Simulation summary

compound  symmetry  system  method  remark  result
gas-phase dissociative ionization e⁻ + TeCl(OMe) → Te(OMe)⁺ + Cl + 2 e⁻  -  -  PBE0-D3(BJ)//ωB97X-D3(BJ)  not checked against measurements  thermochemical threshold at 0 K 11.06 eV
zincblende SiGe  -  Pd substituting for Si, an ordered alloy, net spin 0 μB at charge 0 and 1 μB at charge -1  HISS  the same atoms are lower as another defect; the spin is unsure; this method missed its lab check  acceptor level (0/-) above Ev 0.85 eV; acceptor level (0/-) below Ec 0.50 eV
monoclinic HfO₂  P2₁/c  Ba substituting for Hf next to C substituting for O, charge +2, at a 3-fold site of O, C1 symmetry, local vibrational mode: the highest of 3, mainly a stretch of O-C  RPBE at r2SCAN's lattice  its lab check passed, but had no case like this; the structure may be metastable in r2SCAN  vibrational frequency in the harmonic approximation 1309 cm-1
the aqueous cleavage of the Si-N bond of Si(NHSiH3)3-NH2 (a cluster model of silicon nitride) by H2F3⁻  -  3 further explicit waters, etchant at 1 mol/L, associative path  ωB97M-V/C-PCM//B3LYP-D4  this method missed its lab check; the change with temperature is unreliable; ωB97M-V's Si-N barriers are far below those from measured etch rates  log10 of the per-bond transition state theory rate in s⁻¹ at 80 °C in 1 M etchant 5.8
a-Ga₂O₃  -  O atom (bonded to 3 Ga at 1.86 to 2.00 Å), defect-free, quenched sample 4  DFT (r2SCAN)  such values missed their lab check; a learned potential made the glass  ¹⁷O quadrupole coupling constant (C_Q) 5.18 MHz; asymmetry ηQ of the quadrupole coupling tensor 0.59
amorphous Si₃N₄ surface with 4.3 NH₂ nm⁻² and 4.3 NH nm⁻²  -  reaction Mo(CO)6 → Mo(CO)5* + CO at a full inhibitor layer of acetic acid (bound by AcOH + NH2* → C2H3O2* + NH3; 4.3 per nm²), 1.16 nm² cell, gas at 10 Pa  transition-state theory on rev-vdW-DF2//r2SCAN+rVV10  not checked against measurements; its edge-sharing tetrahedra may be unusually reactive; one patch of a glass that a learned potential made; the slab has a lower form; with estimated vibrations  log10 of the site-normalized net reaction rate in s⁻¹ at 150 °C, with competing channels neglected -19.7; log10 of the site-normalized net reaction rate in s⁻¹ at 250 °C, with competing channels neglected -16.0; log10 of the site-normalized net reaction rate in s⁻¹ at 350 °C, with competing channels neglected -13.5
ionization of aqueous C₇H₅NO₄ to C₇H₄NO₄⁻ and H⁺  -  ligand, in any protonation state: dipicolinate  DLPNO-CCSD(T)/CBS//B3LYP-D4 plus ωB97M-V/SMD solvation with no outer waters and a literature proton hydration energy  the same calculation in ωB97M-V/SMD missed its lab check; the method's mean absolute error on like measurements is 3.2 log units  pKa (25 °C) 3.5
InGaZnO4 (R3m) with Ti on 11.1% of the Ga sites (1.4×10²¹ cm⁻³)  -  crystal with Ga and Zn in separate layers, periodic array of neutral dopants, at the undoped r2SCAN lattice, no spin-orbit coupling  TASK on r2SCAN geometries  the same calculation in HSE06 missed its lab check; dopant states pin the Fermi level, so the carrier count is an estimate  optical effective mass for E ∥ c (pure host, rigid bands, equal electron count) 0.467 m_0; rigid-band optical mass m*_opt perpendicular to c of the undoped crystal at matched electron density 0.424 m_0
0.25 ML O(hcp)/Ru(0001)-(2×2)  -  C atom (bonded to 3 H and N; C-N 1.45 Å; one of 2 alike) of intact adsorbed SiMe2(NMe2)2, coverage 0.99 per nm²  r2SCAN+rVV10  -  d_min(C–H) 1.09 Å; C-H bond length (max) 1.10 Å; z − z(top heavy atom of the adsorbate-free surface) 2.7 Å
InGaZnO4  P2/m  Os on Ga's site, Ga and Zn ordered in rows, charge +2, spin 1/2, about Cs symmetry, nucleus: O with 1 Os at 1.82 Å, 1 Ga at 2.01 Å and 1 Zn at 2.15 Å, 1.82 Å from the atom with the most spin, mean of 2 alike  DD-PBE0 on HSE06 geometries  -  ¹⁷O A_iso -9.68 MHz; electron–nuclear dipolar coupling constant T for ¹⁷O (A∥ = A_iso + 2T) -19.4 MHz; CQ(¹⁷O) 6.96 MHz; Voronoi spin population of the atom 0.103 electrons
bare Cu(111) vs. methylated a-SiO₂ as a SiOCH model (2.8 nm⁻² Si-CH₃, 1.4 nm⁻² OH)  -  initial uptake of bis(ethylcyclopentadienyl)ruthenium after the inhibitor (dimethylamino)trimethylsilane (100 Pa; a full layer wherever it stays), precursor at 10 Pa  transition-state theory on r2SCAN+rVV10 (no better than guessing on published processes)  this method missed its lab check on sticking probabilities; first steps on ideal surfaces, not a film's selectivity; one patch of a glass that a learned potential made; the limits are for a further step that takes 1 s or no time; the slab may have a lower form; this approach missed its lab check on selectivity; uptake on Cu(111) may be too high  lower limit of log10 r_uptake(Cu(111)) − log10 r_uptake(SiOCH) at 150 °C 26.5; upper bound of log_10(r_Cu(111)/r_SiOCH), r = uptake rate, at 150 °C 28.9
lithium–sodium neutral-atom pair in isolation  -  lowest electronic state found, spin-unrestricted  scalar-relativistic r2SCAN  -  mean-square total spin ⟨S²⟩ at a distance of 2 Å 0.00; mean-square total spin ⟨S²⟩ at a distance of 2.2 Å 0.00; mean-square total spin ⟨S²⟩ at a distance of 2.4 Å 0.00